At the ωB97M-V/SMD//B3LYP-D4 with no outer waters level, the association equilibrium [Ce(C2O4)2(H2O)4]⁻ + C2O4²⁻ ⇌ [Ce(C2O4)3(H2O)2]³⁻ + 2 H2O in water (ligand, in any protonation state: oxalate) (remark: this method missed its lab check; the method's mean absolute error on like measurements is 9.3 log units) shows a log K for binding at 25 °C of 8.3 and a standard molar Gibbs energy of reaction at 25 °C of -47.5 kJ/mol. At the LC-ωPBE-D3(BJ)/SMD//B3LYP-D4 with no outer waters level, the aqueous equilibrium [Co(C6H5N3)(H2O)5]²⁺ + C6H5N3 ⇌ [Co(C6H5N3)2(H2O)4]²⁺ + H2O (ligand, in any protonation state: benzotriazole) (remark: the same calculation in ωB97M-V/SMD missed its lab check; the method's mean absolute error on like measurements is 10.4 log units) shows a log K for binding at 25 °C of 3.0. According to PBE0-D3(BJ)/SMD//B3LYP-D4 with 12 explicit outer waters, [Pd(C3H4N2)(H2O)3]²⁺ + C3H4N2 ⇌ [Pd(C3H4N2)2(H2O)2]²⁺ + H2O in water (ligand, in any protonation state: pyrazole) (remark: the same calculation in ωB97M-V/SMD missed its lab check; the method's mean absolute error on like measurements is 3.3 log units) has a log K for binding at 25 °C of 9.3. At the r²SCAN-D4/SMD//B3LYP-D4 with 12 explicit outer waters level, the complexation reaction [Sc(C2O4)(H2O)5]⁺ + C2O4²⁻ → [Sc(C2O4)2(H2O)3]⁻ + 2 H2O in water (ligand, in any protonation state: oxalate) (remark: the same calculation in ωB97M-V/SMD missed its lab check; the method's mean absolute error on like measurements is 2.9 log units) shows a log K for binding at 25 °C of 6.2.